DFT results

| Formula | Symmetry | System | Functional | Result | measured |
|---|---|---|---|---|---|
| Ga2PSb | #1 | - | DD-RSH-CAM | calculated widest gap near the Fermi level 0.741 eV; calculated gap between filled and empty levels 0.741 eV | - |
| ScTaO4 | P21/c | S substituting for O (next to 1 Sc and 2 Ta), 1 in 24 | HSE06 | calculated widest gap near the Fermi level 3.448 eV; calculated gap between filled and empty levels 3.448 eV | - |
| AgRhF4 | Cmmm | - | r2SCAN+rVV10 | calculated widest gap near the Fermi level 1.133 eV; calculated gap between filled and empty levels 1.133 eV | - |
| Ba4N2HBr | #166 | neutral hydrogen vacancy, 32-atom simulation cell | HSE06 | calculated widest gap near the Fermi level 0.960 eV; calculated gap between filled and empty levels 0.960 eV; net spin moment of the cell 1 μB; largest spin moment on one atom 0.038 μB | - |
| SrHF | #129 | chlorine replacing fluorine, 1 out of 8 | B3LYP | calculated widest gap near the Fermi level 4.472 eV; calculated gap between filled and empty levels 4.472 eV | - |
| Ga7P2As5 | #119 | neutral gallium-on-phosphorus antisite defect, 28-atom simulation cell | HSE06 | calculated widest gap near the Fermi level 1.115 eV; calculated gap between filled and empty levels 0.000 eV | - |
| potassium yttrium indium iodide (KYIn2I6) | #146 | neutral indium vacancy (site 2 of 2), 30-atom simulation cell | r2SCAN | calculated widest gap near the Fermi level 2.050 eV; calculated gap between filled and empty levels 0.308 eV | - |
| seligmannite (CuPbAsS3) | - | neutral arsenic-on-sulfur antisite defect (site 4 of 4), 24-atom simulation cell | B3LYP | calculated widest gap near the Fermi level 0.857 eV; calculated gap between filled and empty levels 0.855 eV; net spin moment of the cell 1 μB; largest spin moment on one atom 0.290 μB | undoped CuPbAsS3 (orthorhombic, Pmn21): band gap 1.31 eV |
| zirconium tungsten nitride (Zr3WN6) | #36 | - | optB88-vdW | calculated widest gap near the Fermi level 1.599 eV; calculated gap between filled and empty levels 1.599 eV | - |
| Mg2Zn2Se3Te | #8 | sulfur replacing selenium (next to 1 Mg and 3 Zn), 1 out of 12 | r2SCAN | calculated widest gap near the Fermi level 2.023 eV; calculated gap between filled and empty levels 2.023 eV | - |
| GeSi13 | #146 | - | LDA | calculated widest gap near the Fermi level 0.478 eV; calculated gap between filled and empty levels 0.478 eV | - |
| BaP2O4H4 | #13 | neutral oxygen vacancy, 44-atom simulation cell | HSE06+D3(BJ) | calculated widest gap near the Fermi level 4.876 eV; calculated gap between filled and empty levels 4.876 eV | - |
| strontium tungsten oxide (Sr3WO6) | #148 | - | M05 | calculated widest gap near the Fermi level 5.796 eV; calculated gap between filled and empty levels 5.796 eV | - |
| Hf3Sn2S7Se3 | #156 | arsenic replacing selenium (site 3 of 3), 1 out of 9 | HSE06+D3(BJ) | calculated widest gap near the Fermi level 0.501 eV; calculated gap between filled and empty levels 0.000 eV | - |
| sodium lead lithium sulfide (Na15PbLi16S16) | #107 | - | r2SCAN | calculated widest gap near the Fermi level 2.052 eV; calculated gap between filled and empty levels 0.887 eV | - |
| Rb2Cd2OSe2 | #12 | phosphorus replacing selenium, 1 out of 8 | GW (G0W0 from r2SCAN) | calculated widest gap near the Fermi level 0.999 eV | - |